formula & symmetry & case & theory & remark & result \\
\hline
zinc-blende InP & #216 & W_In, charge-neutral, 1 unpaired spin & HSE06 (partly with r²SCAN force constants) + T-matrix and Boltzmann transport & the same calculation in r2SCAN missed its lab check; leaves out scattering by the defect's spin or reorientation; from a small supercell, whose images affect the defect strongly & phonon thermal conductivity at 300 K and a defect density of 1 × 10¹⁷ cm⁻³ 71.6 W/mK; lattice component of the thermal conductivity at 300 K with 1 × 10¹⁸ defects per cm³ 70.3 W/mK; phonon thermal conductivity at 300 K and a defect density of 1 × 10¹⁹ cm⁻³ 60.9 W/mK; phononic thermal conductivity at 300 K with 1 × 10²⁰ defects per cubic centimeter 34.8 W/mK; phononic thermal conductivity at 300 K with 1 × 10²¹ defects per cubic centimetre 15.4 W/mK \\
diamond-cubic Ge & Fd-3m & Cr on Ge's site, neutral, 2 unpaired electrons, 1e20 defects/cm³ & r²SCAN + T-matrix and Boltzmann transport & this method missed its lab check; leaves out scattering by the defect's spin or reorientation & LTC at 300 K with the defect modelled solely by its mass difference ΔM 58.8 W/mK; κL (300 K, defect IFC perturbation only) 37.8 W/mK \\
zinc-blende ZnSe & #216 & Sb_Zn, +1 charge state, 1 × 10²⁰ defects per cm³, excluding phonon scattering by free carriers & r²SCAN + T-matrix and Boltzmann transport & this method missed its lab check on dopants that give free carriers & LTC at 300 K with the defect modelled solely by its mass difference ΔM 16.0 W/mK \\
3C-SiC & F-43m & Mg on C's site, neutral, Mg relaxed off the site, like an interstitial beside a vacancy & PBEsol (partly with r²SCAN force constants) + T-matrix and Boltzmann transport & the same calculation in r2SCAN missed its lab check; may not be converged in the phonon mesh; from a small supercell, whose images affect the defect strongly & phonon thermal conductivity at 300 K and a defect density of 1 × 10¹⁷ cm⁻³ 478 W/mK; lattice component of the thermal conductivity at 300 K with 1 × 10¹⁸ defects per cm³ 445 W/mK; phonon thermal conductivity at 300 K and a defect density of 1 × 10¹⁹ cm⁻³ 319 W/mK; phononic thermal conductivity at 300 K with 1 × 10²⁰ defects per cubic centimeter 148 W/mK \\
diamond cubic Si & Fd-3m & interstitial Ru, neutral, 2 unpaired electrons & PBEsol (partly with r²SCAN force constants) + T-matrix and Boltzmann transport & the same calculation in r2SCAN missed its lab check; leaves out scattering by the defect's spin or reorientation; rough, as it's largely extrapolated to long waves; from a small supercell, whose images affect the defect strongly & phononic thermal conductivity at 300 K with 1 × 10²¹ defects per cubic centimetre 20.2 W/mK \\
α-Al2O3 & #167 & Cr_Al, charge state -1, 4 unpaired electrons, free-carrier scattering neglected, defect concentration 1 × 10²⁰ cm⁻³, directionally averaged & PBEsol (partly with r²SCAN force constants) + T-matrix and Boltzmann transport & the same calculation in r2SCAN missed its lab check on dopants that give free carriers; the defect's scattering is probably a little low; leaves out scattering by the defect's spin or reorientation; sensitive to a small gap between the defect's levels & 300 K lattice thermal conductivity with phonon MFPs boundary-limited to 20 nm 10.8 W/mK; 300 K lattice thermal conductivity with phonon MFPs boundary-limited to 100 nm 16.8 W/mK; 300 K lattice thermal conductivity with phonon MFPs boundary-limited to 1000 nm 24.3 W/mK \\
bixbyite In2O3 & Ia-3 & interstitial Ni, charge +4, no free-carrier scattering, 1e20 defects/cm³ & r²SCAN + T-matrix and Boltzmann transport & this method missed its lab check on dopants that give free carriers; the defect's scattering is probably a little low & κ_lat at 300 K with defect-induced IFC changes alone (defect mass set to zero) 7.93 W/mK \\
β-Si3N4 & - & Al_Si, charge q = 0, spin moment 1 μB, n_def = 1×10²⁰ cm⁻³, orientationally averaged & HSE06 (partly with r²SCAN force constants) + T-matrix and Boltzmann transport & the same calculation in r2SCAN missed its lab check; leaves out scattering by the defect's spin or reorientation; this method makes the pure crystal's conductivity far too high & 300 K lattice thermal conductivity with phonon MFPs boundary-limited to 20 nm 19.6 W/mK; 300 K lattice thermal conductivity with phonon MFPs boundary-limited to 100 nm 41.8 W/mK; 300 K lattice thermal conductivity with phonon MFPs boundary-limited to 1000 nm 80.1 W/mK \\
C & Fd-3m & interstitial Li, neutral, 1 unpaired electron, 1e20 defects/cm³ & r²SCAN + T-matrix and Boltzmann transport & this method missed its lab check; leaves out scattering by the defect's spin or reorientation & κ_lat at 300 K with defect-induced IFC changes alone (defect mass set to zero) 1070 W/mK \\
zincite (ZnO) & - & Mn_Zn, charge state +1, 4 unpaired electrons, free-carrier scattering neglected, defect concentration 1 × 10²⁰ cm⁻³, directionally averaged & HSE06 (partly with r²SCAN force constants) + T-matrix and Boltzmann transport & the same calculation in r2SCAN missed its lab check on dopants that give free carriers; the defect's scattering is probably a little low; leaves out scattering by the defect's spin or reorientation; from a small supercell, whose images affect the defect strongly & 300 K lattice thermal conductivity with phonon MFPs boundary-limited to 20 nm 9.66 W/mK; 300 K lattice thermal conductivity with phonon MFPs boundary-limited to 100 nm 17.7 W/mK; 300 K lattice thermal conductivity with phonon MFPs boundary-limited to 1000 nm 27.9 W/mK \\
c-BN & - & Fe_i, defect charge -1, spin moment 1 μB, 1×10²⁰ defects per cm³, phonon-electron scattering not included & r²SCAN + T-matrix and Boltzmann transport & this method missed its lab check on dopants that give free carriers; the defect's scattering is probably a little low; leaves out scattering by the defect's spin or reorientation; may not be converged in the phonon mesh & 300 K lattice thermal conductivity with phonon MFPs boundary-limited to 20 nm 46.6 W/mK; 300 K lattice thermal conductivity with phonon MFPs boundary-limited to 100 nm 92.0 W/mK; 300 K lattice thermal conductivity with phonon MFPs boundary-limited to 1000 nm 138 W/mK \\
cubic BAs & - & Mo_i, charge state q = 0 & HSE06 (partly with r²SCAN force constants) + T-matrix and Boltzmann transport & the same calculation in r2SCAN missed its lab check; rough, as it's largely extrapolated to long waves; from a small supercell, whose images affect the defect strongly & phononic thermal conductivity at 300 K with 1 × 10²¹ defects per cubic centimetre 30.7 W/mK \\
monoclinic HfO2 & P21/c & Fe on Hf's site, charge -2, 4 unpaired electrons, no free-carrier scattering, 1e20 defects/cm³, averaged over directions & r²SCAN + T-matrix and Boltzmann transport & this method missed its lab check on dopants that give free carriers; the defect's scattering is probably a little low; leaves out scattering by the defect's spin or reorientation; the host's anharmonic force constants fit less well than usual & κL (300 K, defect IFC perturbation only) 10.2 W/mK \\
monoclinic Ga2O3 & - & Bi_Ga, octahedral Ga site, neutral charge state, directionally averaged & r²SCAN + T-matrix and Boltzmann transport & this method missed its lab check & phonon thermal conductivity at 300 K and a defect density of 1 × 10¹⁷ cm⁻³ 18.7 W/mK; lattice component of the thermal conductivity at 300 K with 1 × 10¹⁸ defects per cm³ 18.5 W/mK; phonon thermal conductivity at 300 K and a defect density of 1 × 10¹⁹ cm⁻³ 17.1 W/mK; phononic thermal conductivity at 300 K with 1 × 10²⁰ defects per cubic centimeter 12.0 W/mK; phononic thermal conductivity at 300 K with 1 × 10²¹ defects per cubic centimetre 5.44 W/mK \\
ZnInGaO4 & #160 & vanadium dopant on an In site, ordered host, 1×10²⁰ defects per cm³ in charge state +2, excluding free-carrier scattering & r²SCAN + T-matrix and Boltzmann transport & this method missed its lab check on dopants that give free carriers; the defect's scattering is probably a little low; the change in the bonds probably reaches beyond the atoms calculated; the real, disordered material conducts heat much less well & κph(300 K) along c 14.0 W/mK \\
zinc-blende Ge0.5Si0.5 & - & F_i, ordered host, 1×10²⁰ defects per cm³ in charge state +1, excluding free-carrier scattering & r²SCAN + T-matrix and Boltzmann transport & this method missed its lab check on dopants that give free carriers; the real, disordered material conducts heat much less well; rough, as an atom is too loosely held to be harmonic; its structure depends on the supercell's size & 300 K lattice thermal conductivity with phonon MFPs boundary-limited to 20 nm 8.44 W/mK; 300 K lattice thermal conductivity with phonon MFPs boundary-limited to 100 nm 19.1 W/mK; 300 K lattice thermal conductivity with phonon MFPs boundary-limited to 1000 nm 38.0 W/mK \\
zinc-blende BP & F-43m & Cr on B's site, charge -1, no free-carrier scattering & HSE06 (partly with r²SCAN force constants) + T-matrix and Boltzmann transport & the same calculation in r2SCAN missed its lab check on dopants that give free carriers; from a small supercell, whose images affect the defect strongly & phonon thermal conductivity at 300 K and a defect density of 1 × 10¹⁷ cm⁻³ 531 W/mK; lattice component of the thermal conductivity at 300 K with 1 × 10¹⁸ defects per cm³ 496 W/mK; phonon thermal conductivity at 300 K and a defect density of 1 × 10¹⁹ cm⁻³ 363 W/mK; phononic thermal conductivity at 300 K with 1 × 10²⁰ defects per cubic centimeter 178 W/mK; phononic thermal conductivity at 300 K with 1 × 10²¹ defects per cubic centimetre 63.6 W/mK \\
zinc-blende InAs & F-43m & Br on As's site, charge +2, no free-carrier scattering, 1e20 defects/cm³ & HSE06 (partly with r²SCAN force constants) + T-matrix and Boltzmann transport & the same calculation in r2SCAN missed its lab check on dopants that give free carriers; the defect's scattering is probably a little low & κL (300 K, defect IFC perturbation only) 13.7 W/mK \\
sphalerite ZnTe & - & P_Te, -1 charge state, 1 × 10²⁰ defects per cm³, excluding phonon scattering by free carriers & HSE06 (partly with r²SCAN force constants) + T-matrix and Boltzmann transport & the same calculation in r2SCAN missed its lab check on dopants that give free carriers; the defect's scattering is probably a little low & κL (300 K, defect IFC perturbation only) 16.3 W/mK \\